DFT results

Within r²SCAN+rVV10, a Cl atom (bonded to Ti, and to Ru of the surface; one of 2 alike) of intact adsorbed TiCl4 on Ru(0001), with a quarter layer of O in hcp hollows (2×2) (coverage 0.99 per nm²) (remark: partly dissociated, with a bond stretched by over 18%; at best metastable, as a reacted form is lower; a bond of the surface opens) is found to have a Cl-Ti bond distance of 2.43 Å, an adsorbate–substrate bond distance d(Cl–Ru) of 2.42 Å and a vertical distance above the highest heavy atom of the adsorbate-free surface of 1.2 Å. Within r²SCAN+rVV10, a Cl atom (in Cl3Ti; bonded to Ti, and to 2 Mo of the surface) of the adsorbed product of the step TiCl4 → TiCl3* + Cl* on O(2×1)/Mo(110) with threefold-hollow adsorption at θ_O = 0.5 (surface coverage 0.89 nm⁻²) (remark: the product may have lower forms) is found to have a Cl-Ti bond distance of 2.51 Å, a shortest adsorbate–surface Cl–Mo distance of 2.56 Å, a distance from Cl to the farthest surface Mo atom bonded to it of 2.80 Å and a vertical distance above the highest heavy atom of the adsorbate-free surface of 1.2 Å.